{"compound": "cobalt aluminide (CoAl)", "space_group": "Pm-3m", "system": "stretched along [110], otherwise unconstrained", "method": "DFT (r2SCAN)", "remark": "run without spin, though a magnetic state lies lower at the highest stress; past the first instability in r2SCAN", "dilatation at 27.5% applied strain in tension [%]": 20.7, "dilatation at 30% applied strain in tension [%]": 22.7}
{"compound": "bare La2O3(0001) in its hexagonal polymorph", "system": "ordered monolayer of the amine C4H11N (R-NH2 → RNH2*, R = butyl), molecules packed at 4.99 per nm², 2 to a cell", "method": "BEEF-vdW on rev-vdW-DF2 geometries", "remark": "not checked against measurements", "monolayer formation energy per molecule from the uncoated substrate and the vapor (negative values favorable) [eV]": -0.38}